GFN1-xTB (tight binding) gives ordered Ge$_{0.625}$Sn$_{0.375}$ [No. 156] (-3.6% [0001] uniaxial strain) an energy relative to the unstrained cell of 10.53 meV/atom and a uniaxial stress, positive in tension of -3.442 GPa.
PET-MAD-S 1.6 (machine-learned potential) gives WMoN2 [P3m1] (-3% biaxial strain in the (0001) plane) an energy relative to the unstrained cell of 12.64 meV/atom and a mean in-plane stress, positive in tension of -6.212 GPa.
DFT (r2SCAN) gives Al2AsN [Cm] (-0.5% biaxial strain in the (010) plane) an energy relative to the unstrained cell of 0.521 meV/atom and a mean in-plane stress, positive in tension of -1.028 GPa.
DFT (r2SCAN) gives ordered In$_{0.5}$Al$_{0.5}$Sb [No. 156] (-0.75% [11-20] uniaxial strain) an energy relative to the unstrained cell of 0.410 meV/atom and a uniaxial stress, positive in tension of -0.553 GPa.
RPBE+D3 predicts that Ga2AlBP4 [Pm] (-1.5% biaxial strain in the (001) plane) has an energy relative to the unstrained cell of 5.525 meV/atom and a mean in-plane stress, positive in tension of -3.242 GPa.
PET-OMAD-S+D3(BJ) (machine-learned potential) gives beta-GaS [P63/mmc] (+1.5% biaxial strain in the (0001) plane) an energy relative to the unstrained cell of 4.134 meV/atom and a mean in-plane stress, positive in tension of 2.104 GPa.
DFT-PBEsol gives PbF$_{2}$ [No. 225] (-1.2% (001) biaxial strain) an energy relative to the unstrained cell of 2.063 meV/atom and a mean in-plane stress, positive in tension of -1.403 GPa.
GFN1-xTB (tight binding) predicts that ordered GaP$_{0.2}$As$_{0.8}$ [No. 160] (+1% (0001) biaxial strain) has an energy relative to the unstrained cell of 1.741 meV/atom and a mean in-plane stress, positive in tension of 1.178 GPa.
CHGNet 0.3.0 (machine-learned potential) predicts that ZrSi$_{5}$N$_{8}$ [No. 6] (-0.8% (100) biaxial strain) has an energy relative to the unstrained cell of 1.110 meV/atom and a mean in-plane stress, positive in tension of -1.873 GPa.
PET-OMat-S (machine-learned potential) predicts that CrNi3 [R-3m] (-3.6% biaxial strain in the (0001) plane, other dimensions held) has an energy relative to the unstrained cell of 52.34 meV/atom and a mean in-plane stress, positive in tension of -23.55 GPa.
PET-OMat-S (machine-learned potential) gives TaHfN$_{2}$ [No. 38] (+1% [001] uniaxial strain) an energy relative to the unstrained cell of 1.504 meV/atom and a uniaxial stress, positive in tension of 4.310 GPa.
PET-OMat-S (machine-learned potential) gives AlGaYN$_{3}$ [No. 44] (+0.8% (001) biaxial strain) an energy relative to the unstrained cell of 1.830 meV/atom and a mean in-plane stress, positive in tension of 3.227 GPa.
PET-OMat-S (machine-learned potential) gives ordered Ge$_{0.4}$Si$_{0.6}$C [No. 156] ((0001) in-plane biaxial strain of +3%, no out-of-plane cell relaxation) an energy relative to the unstrained cell of 30.42 meV/atom and a mean in-plane stress, positive in tension of 13.52 GPa.
DFT-PBE gives GaP [No. 166] (+2.4% (0001) biaxial strain) an energy relative to the unstrained cell of 11.91 meV/atom and a mean in-plane stress, positive in tension of 3.598 GPa.
PET-OMat-S (machine-learned potential) predicts that RhTe$_{2}$ [No. 58] (+1% strain along the [010] axis, no transverse cell relaxation) has an energy relative to the unstrained cell of 1.117 meV/atom and a uniaxial stress, positive in tension of 1.433 GPa.
DFT (r2SCAN) gives Si7Ge [P-43m] (+2.4% biaxial strain in the (001) plane, other dimensions held) an energy relative to the unstrained cell of 15.43 meV/atom and a mean in-plane stress, positive in tension of 4.840 GPa.
PET-OMat-S+D3(BJ) (machine-learned potential) gives BiPbO$_{2}$Cl [No. 63] (-3% (100) biaxial strain) an energy relative to the unstrained cell of 13.69 meV/atom and a mean in-plane stress, positive in tension of -3.956 GPa.
PET-OMAD-S+D3(BJ) (machine-learned potential) gives Bi$_{2}$SbTe$_{3}$ [No. 156] ((0001) in-plane biaxial strain of +2%, no out-of-plane cell relaxation) an energy relative to the unstrained cell of 6.649 meV/atom and a mean in-plane stress, positive in tension of 1.672 GPa.
PET-MAD-S 1.6 (machine-learned potential) predicts that shandite-type Pb$_{2}$Pd$_{3}$S$_{2}$ (-2% [11-20] uniaxial strain) has an energy relative to the unstrained cell of 1.435 meV/atom and a uniaxial stress, positive in tension of -1.030 GPa.
PET-OMat-S (machine-learned potential) gives Mo2WTaP4 [Pmm2] ((001) plane strained biaxially by +1.6%) an energy relative to the unstrained cell of 9.998 meV/atom and a mean in-plane stress, positive in tension of 6.538 GPa.
PET-MAD-S 1.6 (machine-learned potential) predicts that ordered Zr$_{0.5}$Hf$_{0.5}$O$_{2}$ [No. 115] (+1% (001) biaxial strain) has an energy relative to the unstrained cell of 4.040 meV/atom and a mean in-plane stress, positive in tension of 5.696 GPa.
PET-OMat-S (machine-learned potential) gives ordered Cd$_{0.5}$Zn$_{0.5}$S [No. 156] (-1.2% (10-10) biaxial strain) an energy relative to the unstrained cell of 2.117 meV/atom and a mean in-plane stress, positive in tension of -1.221 GPa.
MACE-MPA-0 (machine-learned potential) predicts that ordered MnSe$_{0.75}$Te$_{0.25}$ [No. 25] (-2.4% [100] uniaxial strain) has an energy relative to the unstrained cell of 2.200 meV/atom and a uniaxial stress, positive in tension of -1.399 GPa.
Tersoff (force field) gives ordered Ge$_{0.2}$Si$_{0.8}$ [No. 160] (+2% (10-10) biaxial strain) an energy relative to the unstrained cell of 9.302 meV/atom and a mean in-plane stress, positive in tension of 3.551 GPa.